low quartz (SiO2), As-F pair (As_Si–F_O), charge +1, spin 1/2, about C1 symmetry, nucleus: O with 2 Si at 1.64 Å, 2.59 Å from the atom with the most spin; PBEsol on HSE06 geometries (remark: this charge is never the stable one); ¹⁷O hyperfine coupling (A_xx + A_yy + A_zz)/3 -70.7 MHz; anisotropic ¹⁷O hyperfine coupling constant b (A∥ = a + 2b) -18.3 MHz; spin density integrated over the atom's Voronoi cell 0.122 electrons
o-HfO2 in Pca21, no. 29, substitutional Al on the Hf site (Al_Hf), charge 0, spin 1/2, about C1 symmetry, nucleus: O with 3 Hf at 2.02 to 2.10 Å, 2.8 Å from the atom with the most spin; HSE06 (remark: a lower, rearranged state exists; the electron may be partly the host's own); ¹⁷O hyperfine coupling (A_xx + A_yy + A_zz)/3 -3.37 MHz; anisotropic ¹⁷O hyperfine coupling constant b (A∥ = a + 2b) -3.04 MHz; quadrupolar coupling constant χ of oxygen-17 -1.04 MHz; electric field gradient asymmetry parameter 0.80; spin density integrated over the atom's Voronoi cell 0.015 electrons; s contribution to the site's PAW-sphere spin magnetisation 0.001 electrons